DFT results

When the (100) surface of Cs3Ag2Cl3Br2 [I4/mmm] (10.2 Å film) is calculated with r2SCAN, the ionization potential (IP) is 5.26 eV. We ran MEAM (force field) on Ni₂Co(001) surface [Immm, orthorhombic] (t_film = 7.3 Å) and found that its surface energy is 2.00 J/m2. We ran r2SCAN+SOC on a molybdenum dopant on a ruthenium site (Mo_Ru) in ZnRu₂O₆ [P4₂/mnm, tetragonal] (on 1 of 8 sublattice sites) and found that its energy of substitution is -3.88 eV. When the (110) surface of Heusler NbNi2Ga [Fm-3m] (8.4 Å film) is calculated with WC (remark: doubtful: it includes the strain energy of another functional's geometry), the surface energy is 2.05 J/m2. We ran HSE06 on the (100) surface of PdAl3 [Pnma] (16.8 Å film) (remark: doubtful: it includes the strain energy of another functional's geometry) and found that its surface energy is 1.53 J/m2. We ran DD-PBE0 on a neutral Cu interstitial in K4RhO5 [I4] (30-atom cell) (remark: doubtful) and found that its calculated max. energy gap near EF is 1.603 eV. We ran r2SCAN+SOC on neutral interstitial iridium (Irᵢ) in Ga₄Pd₃IrCa₂ [P4̄m2, tetragonal] (pure-element reservoirs, 30-atom supercell) (remark: doubtful: it includes the strain energy of another functional's geometry) and found that its defect formation energy is 1.00 eV. When the (010) surface of HfNb2B4 [Immm] (8.3 Å film) is calculated with r2SCAN+SOC, the density of electronic states g(E) within roughly 0.2 eV on either side of the Fermi level is 0.522 states/eV per atom. We ran r2SCAN+rVV10 on RhAsP [P21/c] and found that its calculated minimum vertical band gap is 0.714 eV. We ran r2SCAN on Al₃Cu₂Ag₃ [R3m, rhombohedral] and found that its density of electronic states g(E) within roughly 0.2 eV on either side of the Fermi level is 0.269 states/eV per atom. We ran PBEsol on Ta6SbAs8P3 [Cm] (far pair) and found that its density of electronic states g(E) within roughly 0.4 eV on either side of the Fermi level is 0.157 states/eV per atom. When a neutral vacant nitrogen site (Va_N) (site 5 of 8) in Al₄GaB₃N₈ [Cm, monoclinic] (periodic cell with 48 atoms) is calculated with PBEsol, the cell spin magnetic moment is 1 μB and the largest local spin magnetic moment μ_spin is 0.057 μB. When Ga₂Ti₃N [P4₁32, cubic] is calculated with PBEsol, the calculated band-gap energy is 0.00 eV. When the (101) surface of Li2O [P42/mnm] (12.4 Å film) is calculated with HSE06, the surface energy is 0.86 J/m2. We ran r2SCAN on a copper dopant on a nickel site (Cu_Ni) in NiLi₂O₆I [R3, rhombohedral] (on 1 of 4 sublattice sites) and found that its cell length a is 5.000 Å, its c lattice constant is 13.17 Å, its mean dopant–neighbour distance over the 6 closest atoms is 1.988 Å and its lattice volume change on a per-atom basis is 0.348 %. We ran BEEF-vdW on CrNaRb₂Cl₆ [Fm3̄m, cubic] and found that its largest local spin magnetic moment μ_spin is 2.839 μB. We ran PBEsol on ordered Y₂Co₂In₀.₅Ga₀.₅ [P4/m, tetragonal] and found that its heat of formation is -0.31 eV atom⁻¹. When a manganese dopant on a nickel site (Mn_Ni) (next to 4 In and 8 Ni) in InNi₆Sb [P4/mmm, tetragonal] (on 1 of 24 sublattice sites) is calculated with r2SCAN, the cell length a is 3.717 Å, the c lattice constant is 7.347 Å, the mean dopant–neighbour distance over the 12 closest atoms is 2.654 Å and the lattice volume change on a per-atom basis is 1.096 %. When Au₁₁CuSi₂ [Cm, monoclinic] (distant dopant pair) is calculated with LDA, the density of electronic states g(E) within roughly 0.4 eV on either side of the Fermi level is 0.293 states/eV per atom. We ran PBEsol on ZnLaPO(100) surface [P4/nmm, tetragonal] (t_film = 6.0 Å) and found that its ionization potential (IP) is 3.81 eV. When Cs₂GeCl₅Br(100) surface [I4mm, tetragonal] (t_film = 11.0 Å) is calculated with r2SCAN, the ionization potential (IP) is 7.00 eV. When Ni₄PtCo₄ [I4/mmm, tetragonal] is calculated with r2SCAN+rVV10, the net magnetic moment μ is 1.20 μB per atom. We ran HSE06 on Ni₅Si [Cmmm, orthorhombic] and found that its density of electronic states g(E) within roughly 0.4 eV on either side of the Fermi level is 0.284 states/eV per atom, its spin polarisation in the vicinity of the Fermi level is -13.47 % and its largest local spin magnetic moment μ_spin is 0.804 μB. We ran HSE06 on an antimony dopant on a tellurium site (Sb_Te) (next to 1 Ga and 2 In) in a sheet of Ga₄In₂Te₃S₃ (doped with 16.7% antimony) (remark: doubtful) and found that its electron work function is 5.62 eV.